Within harmonic transition-state theory on optB88-vdW//rev-vdW-DF2, the reaction Mo(cyclo[C(CHCH3)CHCHCHCH])(EtCp)* → Mo(EtCp)* + cyclo[C(CHCH3)CHCHCHCH]* on Mo(110) (remark: the same calculation in rev-vdW-DF2 missed its lab check on barriers) is found to have a log10 of the rate constant of the forward reaction in s⁻¹ at 200 °C of 8.0, a log10 of the rate constant of the forward reaction in s⁻¹ at 300 °C of 9.0, a log10 of the rate constant of the forward reaction in s⁻¹ at 400 °C of 9.6 and a log10 of the site-normalized backward rate constant in s⁻¹ at unit coverages, 300 °C of 8.4. Within harmonic transition-state theory on rev-vdW-DF2, CH₂C(C)CCCH* → CH₂C(C)C* + CHC* on Ru(101̄5) (remark: this method missed its lab check on barriers) is found to have a log10 of the rate constant of the forward reaction in s⁻¹ at 200 °C of 2.4, a log10 of the rate constant of the forward reaction in s⁻¹ at 300 °C of 4.2, a log10 of the rate constant of the forward reaction in s⁻¹ at 400 °C of 5.5 and a log10 of the site-normalized backward rate constant in s⁻¹ at unit coverages, 300 °C of -1.8.